DFT results

At the HSE06 + SOC level, the ZnO/Mg<sub>0.3125</sub>Cd<sub>0.125</sub>Zn<sub>0.5625</sub>O heterojunction (substrate: ZnO(0001)) shows a conduction-band edge of Mg<sub>0.3125</sub>Cd<sub>0.125</sub>Zn<sub>0.5625</sub>O above that of ZnO of 0.0973 eV, a calculated energy gap of ZnO of 2.47 eV and a calculated energy gap of Mg<sub>0.3125</sub>Cd<sub>0.125</sub>Zn<sub>0.5625</sub>O of 2.69 eV.